Crystal & Space group & Case & Theory & Result \\
\hline
Si$_{2}$CGe & R3m & Ge$_{\mathrm{C}}$ (q = 0) (site 1 of 2), supercell size: 32 atoms & DFT-LDA & density of states within about 0.4 eV of the Fermi level 0.206 states/eV per atom \\
pyrite-type palladium diarsenide & - & Sn$_{\mathrm{As}}$, on 1 of 16 sublattice sites & GGA-PBE & density of states within about 0.4 eV of the Fermi level 0.334 states/eV per atom \\
LaNi$_{2}$SnSi & I4mm & In$_{\mathrm{Si}}$, on 1 of 5 sublattice sites & r²SCAN+rVV10 & density of states within about 0.4 eV of the Fermi level 0.625 states/eV per atom \\
FeNiB$_{2}$ & Amm2 & - & GGA-PBEsol & density of states within about 0.4 eV of the Fermi level 0.457 states/eV per atom; spin polarisation near the Fermi level -4.65 %; largest spin moment on one atom 0.946 μB \\